First-principles data

Formula	Space group	System	Theory	Surface energy γ [J m-2]
magnesium niobium oxide Mg$_{3}$Nb$_{2}$O$_{8}$	C2/m, monoclinic	(110) slab	r2SCAN meta-GGA	1.07
silicon sesquitelluride (001) surface	C2/m, monoclinic	-	r2SCAN meta-GGA	0.03